First-principles data

Formula & Symmetry & Case & Theory & Remark & Electron effective mass [m_e] \\
\hline
GeSiO3 & R-3 & - & LDA & - & 0.96 \\
Al4InP3Sb2 & Cm & - & PBE & - & 0.41 \\
In2GaAlO6 & R3 & - & mBJ & - & 0.33 \\
rhombohedral moly disulfide & - & nanosheet, 1 layer & r2SCAN+rVV10 & - & 0.47 \\
BaScAlB2O7 & R3 & - & r2SCAN & - & 0.59 \\
monoclinic SnGeSi2O8 & C2 & - & PBEsol & - & 0.60 \\
TiSnSi2O8 & P3m1 & - & PBE & - & 0.94 \\
Al5GaN4P2 & P31m & - & PBEsol & - & 0.21 \\
InGaAl2Sb4 & I-42m & - & TPSS & doubtful & 0.12 \\
monoclinic WMoS2Se2 & Cm & - & PBE+D3(BJ) & - & 0.55 \\
BaPbF2ClI & Pm & - & PBEsol & - & 0.81 \\
CrSiTe3 & R-3 & sheet, 2 layers & rev-vdW-DF2 & - & 0.66 \\
rhombohedral scandium orthoaluminate & R3c & - & PBE & doubtful & 2.80 \\
Janus SnSSe & P3m1 & nanosheet, 2 layers & PBE+D3 & - & 0.34 \\
Gd4Lu3ScO12 & P-1 & - & PBE & doubtful & 6.60 \\
monoclinic SnGeTeSe & Cm & - & PW91 & doubtful: the gap is so narrow that the bands may be inverted & 0.19 \\
Hg2Zn3S4Se & R3m & - & PBEsol+D3 & - & 0.08 \\
cubic Cs4Sn3PbI12 & Im-3m & - & PBEsol & - & 0.08 \\
ScIn2AlN4 & P2/m & - & mBJ & - & 0.22 \\
triclinic InGa5As2P4 & P1 & - & r2SCAN & - & 0.15 \\
tetragonal ZnCdCu2F8 & I422 & - & PBEsol+U & doubtful & 4.20 \\
ZnCdIn4Se8 & C2 & - & PW91 & - & 0.11 \\
YInScAlN4 & P2/m & - & revPBE & doubtful & 0.50 \\
rhombohedral Pb4S2SeTe & R3m & - & PBE & doubtful & 0.15 \\
orthorhombic Ba2SrHfTi2O9 & Cmmm & - & rSCAN & doubtful: the result may have an error that comes from the set-up or the analysis & 0.75 \\
BaSeS & Cc & - & PBEsol & - & 0.30 \\
tetragonal Cd4TeSe2S & P-42m & - & r2SCAN & - & 0.10 \\
Al4P3As & Cm & - & PBE & doubtful & 0.32 \\
monoclinic SrCH2O3Cl & C2/m & - & PBEsol & doubtful & 3.92 \\
1T-hafnium(IV) sulfide & - & nanosheet, 2 layers & PBEsol & - & 0.43 \\
monoclinic MnZnCl4 & C2/m & nanosheet, 2 layers & rVV10 & - & 0.90 \\
monoclinic Al2InGa3N6 & C2/m & - & PBE & doubtful & 0.28 \\